First-principles data

We ran LDA on r2SCAN+rVV10 geometries on a freestanding Hf0.5Zr0.5O2 membrane with (100) faces and 6 cation layers, derived from the polar oIII polymorph (Pca2_1) (polarization along c, layer-ordered Hf/Zr, 1×2 surface cell, clean faces, 2 In on Hf sites and 1 O vacancy per 51 Å², dopants in the surface cation layer on the side whose vacuum level was lower in the undoped film) (remark: the same calculation in r2SCAN+rVV10 missed its lab check; the doped film is only metastable; the doped film is only metastable with the dopants in the middle; includes a rearrangement of a face with the dopants in the middle) and found that its segregation energy from the film's middle (negative if favorable) is -0.730 eV per In.

When a freestanding ZrO2 membrane with (001) faces and 6 cation layers, derived from the polar oIII polymorph (Pca2_1) (polarization along c, 1×2 surface cell, positive and negative polar surfaces bearing 2 OH⁻ and 2 H⁺ respectively, In-doped (2 on Zr sites, with 1 O vacancy, per 53 Å² cell), dopants in the surface cation layer on the negative side) is calculated with r2SCAN on r2SCAN+rVV10 geometries (remark: the same calculation in r2SCAN+rVV10 missed its lab check; includes a rearrangement of a face with the dopants in the middle), the segregation energy from the film's middle (negative if favorable) is -0.310 eV per In.